{"formula": "Pb2HgO2(SO4)", "sg": "C2", "xc": "r2SCAN shifted to the HSE06 gap", "onset of direct absorption at 1 per μm [eV]": 4.04, "calculated onset above band gap [eV]": 0.16, "onset of direct absorption at 10 per μm [eV]": 4.18, "direct absorption at 589 nm [per μm]": 0.00, "efficiency of an ideal solar cell 0.5 μm thick by direct absorption [%]": 0.0}
{"formula": "B11 ZrAg", "sg": "P4/nmm", "xc": "r²SCAN", "shear modulus [GPa]": 37.5, "Young's modulus [GPa]": 99.9, "Poisson ratio": 0.33, "density [g/cm³]": 8.14, "hydrostatic bulk modulus [GPa]": 100, "universal anisotropy index": 1.4}
{"formula": "TaVW6 intermetallic", "sg": "Cmmm", "xc": "r²SCAN", "states at Fermi level with spin-orbit coupling [per eV per atom]": 0.33, "cohesive energy with spin-orbit coupling [eV/atom]": 7.29}
{"formula": "C8H24Cl2CuN4O8", "sg": "P-1", "xc": "r2SCAN+rVV10 shifted to the HSE06 gap", "refractive index at long wavelengths": 1.57, "electronic permittivity": 2.48, "refractive index at 589 nm": 1.59, "birefringence at long wavelengths": 0.042, "birefringence at 589 nm": 0.049, "Abbe number": 69}